DFT results

According to r²SCAN+rVV10, a-Ge27Te38Se35 (at.%) (remark: a learned potential made the glass) has an average Ge Born effective charge Z* of 2.29 e, an average Se Born effective charge Z* of -1.48 e and an average Te Born effective charge Z* of -0.29 e.
At the r²SCAN+rVV10 level, a-Si20As44Se36 (at.%) (remark: a learned potential made the glass) shows a harmonic heat capacity at 100 K of 0.222 J/g·K, a harmonic heat capacity at 150 K of 0.277 J/g·K, a harmonic heat capacity at 200 K of 0.309 J/g·K, a harmonic heat capacity at 250 K of 0.328 J/g·K, a harmonic heat capacity at room temperature of 0.340 J/g·K and a harmonic heat capacity at 400 K of 0.353 J/g·K.
At the r²SCAN+rVV10 level, a-TiO2-HfO2 (molar ratio 85:15) (remark: a learned potential made the glass) shows a ρ of 4.767 g cm⁻³, a modulus of elasticity of 122.628 GPa, an average coordination number of the cations of 5.712, an average bond distance of 1.968 angstrom and a formation energy E_f of -3.363 eV/atom.
According to r²SCAN+rVV10, a-HfO2–ZrO2–MgO (64 mol% HfO2, 24 mol% ZrO2, 12 mol% MgO) (remark: a learned potential made the glass; this method failed its lab check; its conductivities tend to be low) has an Allen-Feldman thermal conductivity at 100 K of 0.411 W/m-K, an Allen-Feldman thermal conductivity at 150 K of 0.581 W/m-K, an Allen-Feldman thermal conductivity at 200 K of 0.711 W/m-K, an Allen-Feldman thermal conductivity at 250 K of 0.804 W/m-K, an Allen-Feldman thermal conductivity at 400 K of 0.954 W/m-K and an Allen-Feldman thermal conductivity at 500 K of 0.999 W/m-K.